When Sc on Hf's site next to interstitial Cu in monoclinic HfO2 [P21/c] (charge -1, spin 1/2, about C1 symmetry, nucleus: Hf with 7 O at 2.09 to 2.30 Å and 1 Cu at 2.58 Å, 2.58 Å from the atom with the most spin) is calculated with PBEsol on HSE06 geometries (remark: hardly checked against measurements for such a metal; this charge is never the stable one; the orbital term is left out, and may be large; the isotropic part lacks core polarization), the ¹⁷⁷Hf Fermi contact hyperfine interaction is 25.6 MHz and the ¹⁷⁷Hf dipolar HFC A_dip (A∥ = A_iso + 2A_dip) is 7.93 MHz.